First-principles data

Within DFT (PBEsol), Ba4Ge3O10 (space group I4/mmm) (-1.5% uniaxial strain along [110]) is found to have a calculated energy band gap of 0.6 eV. Within SG4, orthorhombic AgBaScSeTe2 (space group Cmcm) is found to have a heat of formation of -1.2 eV/atom. Within HSE06 hybrid DFT, trigonal Co2MgSi2Sr (space group P-3m1) (remark: doubtful; without LO-TO splitting) is found to have a highest-frequency Γ mode without LO–TO splitting of 326 cm⁻¹. Within optPBE-vdW, monoclinic BaHfSb2 (space group C2/m) is found to have an average DOS within approximately ±0.4 eV of the Fermi level of 0.263 states/eV per atom. Within r2SCAN meta-GGA, Mg2Cd4S5Se (space group Pmm2) is found to have a volume per atom of 20 Å³/atom. KNaTa2O6 (space group Fm-3m) was studied in HSE06 hybrid DFT, where its heat of formation equals -2.8 eV/atom. monoclinic AlGa3Sb4 (space group Pm) was studied in r2SCAN meta-GGA, where its volume per atom equals 29 Å³/atom. Within PBEsol+U, orthorhombic CdGeO4Pb (space group Pmc21) is found to have an average DOS within approximately ±0.4 eV of the Fermi level of 0.126 states/eV per atom. Within OFR2, tetragonal Nb3PtRh2 (space group P4/mmm) is found to have a heat of formation of -0.5 eV/atom. VPd2 (space group Immm) (-2.4% uniaxial strain along [001]) was studied in HSE12s, where its calculated energy band gap equals 0.0 eV. tetragonal C6Si5Sn (space group P-4m2) was studied in DFT (PBEsol), where its heat of formation equals 0.0 eV/atom. Within MS1, orthorhombic In2N4ScY (space group Pmm2) (-3% uniaxial strain along [001], other dimensions held) is found to have an E_strained − E_unstrained of 14.25 meV atom⁻¹ and an applied uniaxial stress (σ > 0 for tension) of -11.10 GPa.